We ran GGA-PBE on ZrTa<sub>2</sub>N<sub>3</sub> [C2/m] (uniaxially strained by -0.75% along [001]) and found that its density of states within about 0.4 eV of the Fermi level is 0.387 states/eV per atom, its energy relative to the unstrained cell is 0.688 meV/atom and its uniaxial stress, positive in tension is -2.550 GPa.
We ran revPBE on NiSb<sub>3</sub> [Im-3] (same cell size and shape as RhSb<sub>3</sub>) and found that its density of states within about 0.4 eV of the Fermi level is 0.532 states/eV per atom.
We ran RPBE on Ta<sub>3</sub>VC<sub>4</sub> [P2<sub>1</sub>/m] and found that its density of states within about 0.4 eV of the Fermi level is 0.381 states/eV per atom.
We ran GGA-PBEsol on In<sub>3</sub>NAsSb [P3m1] (+1.6% (0001) biaxial strain, out-of-plane dimension fixed) and found that its density of states within about 0.4 eV of the Fermi level is 0.153 states/eV per atom, its energy relative to the unstrained cell is 4.864 meV/atom and its mean in-plane stress, positive in tension is 1.824 GPa.
We ran rev-vdW-DF2 on Sn<sub>6</sub>S [P-31c] (-0.5% equibiaxial strain in (0001)) and found that its density of states within about 0.4 eV of the Fermi level is 0.515 states/eV per atom and its mean in-plane stress, positive in tension is -0.442 GPa.
When Hf<sub>4</sub>Zr<sub>3</sub>N<sub>7</sub> [R-3m] is calculated with GGA-PBEsol, the density of states within about 0.4 eV of the Fermi level is 0.303 states/eV per atom.
When Si<sub>2</sub>CGe [P3m1] is calculated with optB86b-vdW, the density of states within about 0.4 eV of the Fermi level is 0.228 states/eV per atom.
We ran DFT-LDA on AuGaTe<sub>2</sub> [I4/mcm] and found that its density of states within about 0.4 eV of the Fermi level is 0.523 states/eV per atom.
When Sn7Ge2Si7 [P3m1] (at 3 GPa) is calculated with GGA-PBEsol, the density of states within about 0.4 eV of the Fermi level is 0.171 states/eV per atom.
We ran GFN1-xTB (tight binding) on PbSi11 [P3m1] and found that its density of states within about 0.4 eV of the Fermi level is 0.193 states/eV per atom, its shear modulus (Hill average) is 32.24 GPa, its Young's modulus (Hill average) is 83.95 GPa, its elastic constant C11 is 116.1 GPa, its elastic constant C12 is 46.11 GPa and its elastic constant C13 is 44.61 GPa.
When CsCl-type HgMn [Pm-3m] (uniaxially strained by +1% along [001]) is calculated with LDA (VWN), the density of states within about 0.4 eV of the Fermi level is 0.644 states/eV per atom and the largest spin moment on one atom is 3.625 μB. In experiments on unstrained HgMn (Pm-3m), the ordered moment is 3.9 μB (for Mn, neutron diffraction).
We ran LAK on WCu<sub>5</sub> [P6<sub>3</sub>22] and found that its density of states within about 0.4 eV of the Fermi level is 0.584 states/eV per atom.